Simulation summary

PET-OMat-S (machine-learned potential) predicts that the Mo-Ir-Co-Pt compound Mo$_{2}$IrCo$_{2}$Pt$_{3}$ in Pmm2, no. 25 has a Voigt–Reuss–Hill shear modulus of 106.9 GPa, a polycrystalline Young's modulus (Hill) of 279.9 GPa, a ν$_{VRH}$ of 0.309, a v$_{L}$ (polycrystal) of 4.954 km s⁻¹, a shear sound speed (polycrystalline) of 2.606 km s⁻¹ and an elastic-constant Debye temperature T$_{D}$ of 357.2 K.
hybrid DFT (HSE06) predicts that the tungsten arsenide WAs in Pnma, no. 62 has an atomic volume of 16.0 A^3/atom.